First-principles data

Task: estimate the PET-OMat-S (machine-learned potential) result for Mg substituting for Bi (site 1 of 3) in HfZr3Bi4 (space group Pmmn) (1 in 16).
Answer: substitutional energy 0.87 eV